Computed values

Calculations on tetragonal Mg4RbAs2P in P4/mmm, no. 123 with a thermal average over PBEsol's bands (fitted to HSE06's, with spin-orbit coupling) yield a hole transport effective mass m*_σ from HSE06 bands of 0.937 m_0.
With r2SCAN, we obtain for tetragonal Zn2Mg6Ba in P4/mmm, no. 123 a principal plasma energy ratio ħω_p,mid/ħω_p,max of 1, a flat-surface solar absorptance of 21 %, a plasmonic FOM (−Re ε/Im ε) at 1064 nm of 0.72, a spectral reflectance at 1064 nm of 78 % and a difference in %R between polarizations (λ = 1064 nm) of 2 points.